Simulation summary

Formula, Space group, Case, Functional, Remark, Result, expt.
CoNiCu(100), "Imm2, No. 44", 6.2 Å thin film, optB88-vdW, -, work function 4.32 eV, -
zinc-blende aluminium nitride, -, -, DFT-PBEsol, -, longitudinal speed of sound in a polycrystal 10.56 km/s; transverse speed of sound in a polycrystal 6.074 km/s; elastic Debye temperature 917.5 K, "AlN (P63mc): longitudinal speed of sound = 10.57 km/s; AlN (hexagonal, P63mc): Debye temperature = 950 K (from elastic constants, from polycrystalline elastic constants); AlN (wurtzite, P63mc): transverse speed of sound = 6333 m/s"
Mg3Mn2O5, "C2/m, No. 12", "neutral Mn-on-Mg antisite defect (site 1 of 2), 30-atom supercell", DFT-PBEsol, not the ground state, mean outward shift of the defect site's first shell of neighbours 0.050 Å; largest shift of a host atom 0.066 Å, -
CuAl3, P4/mmm, "neutral Cu vacancy, 32-atom cell", DFT (LDA), doubtful, density of states within about 0.4 eV of the Fermi level 0.366 states/eV per atom, -
GeCr2SiTe6, "R3, No. 146", -, rVV10, -, volume 28.7 Å³/atom, -
TiIrO4, "Cmmm, No. 65", "neutral Ir monovacancy, relative to the pure elements, supercell of 24 atoms", SevenNet-0 (machine-learned potential), -, formation energy 3.02 eV, -
SrCu2Sb2, P4/nmm, "(100) surface, 4.6 Å film", DFT (r2SCAN), -, density of states within about 0.2 eV of the Fermi level 0.394 states/eV per atom, -
TeS3, "Im-3m, No. 229", "I replacing Te, 1-in-8 replacement", AM05, doubtful: it includes the strain energy of another functional's geometry, substitution energy 0.71 eV, -